TASK gives a near-interface O vacancy with added SH, for a-HfO2 on a-In2O3 (0.6 Å into the a-In2O3 from interface 1) (remark: one site in one model; a metastable level in HSE06; the glass itself may hold the carrier; the passivant doesn't stay bonded at the defect; the same calculation in HSE06 missed its lab check) a thermodynamic charge-state transition energy (+2/+1) measured from the valence band top of amorphous In2O3 of 0.25 eV.